Computed values

At the rev-vdW-DF2 level, the reaction Ir(Cp)* + H* → Ir* + CpH* on Ir(111) (remark: this method missed its lab check; the saddle is only one stage's, and another may be higher; DFT didn't follow the whole path) shows an activation energy relative to the separately adsorbed reactants of 2.45 eV.
According to r2SCAN+rVV10//rev-vdW-DF2, NH$_3$* + Cl* → NH$_2$* + HCl* on Rh(111) predosed to 4.0 Cl per nm² (slab cell with a surface area of 1.01 nm²) (remark: the same calculation in rev-vdW-DF2 missed its lab check on clean surfaces' barriers; only an estimate, as no saddle converged; the slab's lower magnetic state isn't used) has an activation energy relative to the separately adsorbed reactants of 1.80 eV.
At the rev-vdW-DF2 level, the reaction Ru(acac)2* + O* → Ru(acac)* + CH3C(O)2CHC(CH3)O* on Ru(10-15) (acac: acetylacetonate) (remark: this method missed its lab check; a much lower path may exist) shows an activation energy relative to the separately adsorbed reactants of 2.47 eV.
At the optB88-vdW//rev-vdW-DF2 level, Al(CH$_3$)$_3$(a) + MoO$_2$Cl$_2$(a) → Al(CH$_3$)$_3$Cl(a) + MoO$_2$Cl(a) on a Mo(110) surface (remark: the same calculation in rev-vdW-DF2 missed its lab check; only an estimate, as no saddle converged) shows an activation energy relative to the separately adsorbed reactants of 0.91 eV.